Simulation summary

Janus SnSSe (P3m1), under uniaxial strain of +1.2% in the [11-20] direction by PBE+D3(BJ) => lattice constant a 3.758 Å, lattice constant c 5.880 Å, density 5.264 g/cm³, mean distance to the nearest neighbour 2.636 Å, shortest distance from Se to its first shell of neighbours 2.695 Å, longest distance from Se to its first shell of neighbours 2.709 Å
ordered Hg0.5Zn0.5S (P3m1), under uniaxial strain of +1.6% in the [0001] direction by DFT-PBE => lattice constant a 4.003 Å, lattice constant c 6.793 Å, density 5.816 g/cm³, mean distance to the nearest neighbour 2.429 Å, shortest distance from Zn to its first shell of neighbours 2.360 Å, longest distance from Zn to its first shell of neighbours 2.428 Å
NiFeGe2 (Pmc2_1), -2.25% biaxial strain parallel to (001) by DFT-PBE => lattice constant a 3.200 Å, lattice constant b 5.897 Å, lattice constant c 5.660 Å, density 8.078 g/cm³, mean distance to the nearest neighbour 2.358 Å, shortest distance from Ge to its first shell of neighbours 2.353 Å
AlInO3 (P6_3/mmc) by DFT (r2SCAN) => lattice constant a 3.253 Å, lattice constant c 11.88 Å, density 5.787 g/cm³, mean distance to the nearest neighbour 1.937 Å, shortest distance from O to its first shell of neighbours 1.878 Å, longest distance from O to its first shell of neighbours 1.878 Å
Y11OsFe3 (Fm-3m) by DFT-PBE => lattice constant a 14.47 Å
Ge3Sb2S3Te3 (Cm), -1.5% biaxial strain parallel to (100) by DFT (r2SCAN) => lattice constant a 13.09 Å, lattice constant b 5.801 Å, lattice constant c 8.767 Å, density 5.096 g/cm³, mean distance to the nearest neighbour 2.564 Å, shortest distance from Te to its first shell of neighbours 2.730 Å
Ni3Pd3GeSi2 (P-6) by DFT-PBEsol => lattice constant a 6.150 Å, lattice constant c 3.463 Å, density 9.139 g/cm³, mean distance to the nearest neighbour 2.368 Å, shortest distance from Ni to its first shell of neighbours 2.317 Å, longest distance from Ni to its first shell of neighbours 2.349 Å
CoPd2Ni (P4/mmm) by DFT-PBE => lattice constant a 3.822 Å, lattice constant c 3.635 Å, density 10.33 g/cm³, mean distance to the nearest neighbour 2.637 Å, shortest distance from Co to its first shell of neighbours 2.637 Å, longest distance from Co to its first shell of neighbours 2.703 Å
Ir2RuTiO8 (Pmmm), +2% biaxial strain parallel to (001) by DFT-PBE => lattice constant a 3.180 Å, lattice constant b 6.576 Å, lattice constant c 6.386 Å, density 8.223 g/cm³, mean distance to the nearest neighbour 1.993 Å, shortest distance from Ru to its first shell of neighbours 2.005 Å
AlMn3B (Pm-3m), at 10 GPa by DFT-PBE => lattice constant a 3.823 Å, density 6.022 g/cm³, mean distance to the nearest neighbour 2.070 Å, mean distance from the B site to its 6 nearest neighbours 1.911 Å
PbRuS4 (Cmmm), at 2.5 GPa by DFT-PBEsol => lattice constant a 8.005 Å, lattice constant b 8.104 Å, lattice constant c 3.850 Å, density 5.804 g/cm³, mean distance to the nearest neighbour 2.370 Å, mean distance from the Pb site to its 6 nearest neighbours 2.619 Å
ordered In0.5Al0.5N (I-42d) by DFT-PBEsol => lattice constant a 4.700 Å, lattice constant c 9.206 Å, density 5.547 g/cm³, mean distance to the nearest neighbour 1.965 Å, shortest distance from Al to its first shell of neighbours 1.900 Å, longest distance from Al to its first shell of neighbours 1.900 Å